Computed values

We ran RPBE on rescaled r2SCAN geometries on a free-standing [010] NW (diameter 1.35 nm) of PtSi [Pnma] (34 atoms per unit cell, composition Pt₁₇Si₁₇, T = 300 K, transport along the wire axis) (remark: not checked against measurements) and found that its G_ball is 9.21 G₀, its ballistic conductance per unit area is 0.492 ×10¹⁵ S/m², its ballistic conductance per unit area relative to bulk is 1.16 and its (σ/τ)/(σ/τ)_bulk at equal constant τ is 0.772.
We ran r2SCAN meta-GGA on Sb on Ge's site next to a vacancy of Ge in rutile GeO2 [P42/mnm] (charge -3, atom: Sb with 6 O at 1.86 to 2.05 Å, part of the defect) and found that its ground-state q_Bader(Sb) is 3.12 e.
When a gain peak (mostly the C-H stretch of CH3 bonded to N; the lower in wavenumber of 2 such) in the infrared difference spectrum (after less before, reacting groups only, field normal to the surface, 20 cm-1 line width) of the step SiMe3(NMe2) → SiMe3* + NMe2* on bare Mo(110) (1.1 nm² cell) is calculated with r2SCAN+rVV10 (remark: not checked against measurements; the product may have lower forms), the IR intensity gained per cell (single-line equivalent at equal height) is 2.0 km/mol.
When a neutral P atom on As's site in AlAs (001) (clean, c(4x4) beta reconstruction) (lateral cell area of 1.28 nm²) is calculated with rev-vdW-DF2//r2SCAN+rVV10 (remark: r2SCAN+rVV10 missed its lab check), the E_seg, L8 → L1 (negative if favorable) is 0.55 eV, the segregation energy from the eighth atomic layer to the second atomic layer (a fourfold site next to two anions) (negative if favourable) is 0.16 eV, the segregation energy from the eighth atomic layer to the second atomic layer (a threefold site next to one anion) (negative if favourable) is 0.28 eV, the E_seg, L8 → L4 (negative if favorable) is -0.09 eV and the segregation energy to the sixth atomic layer, referenced to the eighth layer (negative if favorable) is 0.01 eV.
We ran HSE06 hybrid DFT on Sn on Zr's site in monoclinic ZrO2 [P21/c] (charge -1, spin 1/2, about C1 symmetry, nucleus: O with 2 Zr at 2.03 to 2.12 Å and 1 Sn at 2.10 Å, 2.1 Å from the atom with the most spin) (remark: this charge is never the stable one) and found that its p-projected spin magnetization within the atom's PAW sphere is 0.046 electrons.
We ran LDA on PBEsol geometries on silicon atoms randomly occupying cobalt lattice sites in Co₂Si [Pnma] (18% of Co sites or 12.0 defects per 100 total sites, initial magnetic moments parallel) (remark: any ferromagnetism of this host is weak, and may not be real; a cell changed shape, which a film might not allow) and found that its mean absolute local magnetic moment is 0.00 μ_B and its highest absolute value of the atom-resolved magnetic moments m_i is 0.06 μ_B.
When the Mn_Cu–Mn_Cu defect pair in Cu [Fm3̄m] (supercell size 108 sites, actual separation 2.58 Å, lattice-site separation 2.53 Å, 4 shared neighboring host atoms, ↑↓ spin configuration) is calculated with RPBE on rescaled r2SCAN geometries (remark: the same calculation in r2SCAN missed its lab check on indium's pairs in Cu and Ag), the binding energy (positive for attraction) is 0.034 eV.
We ran TASK on r2SCAN geometries on Pb-doped Si₃Ge (P-4m2, 2.08% of Si sites substituted, 7.5×10²⁰ cm⁻³) (ordered alloy, periodic neutral dopants, site beside 2 Si and 2 Ge, undoped r2SCAN lattice, site symmetry mm2, no SOC) (remark: not checked against measurements; another form is close in energy, and other methods may prefer it) and found that its root-mean-square matrix element for electron scattering by dopants, multiplied by the cell volume, at wavevector transfer 0.57 Å⁻¹ and 0.21 eV from the band edge is 58 eV Å³.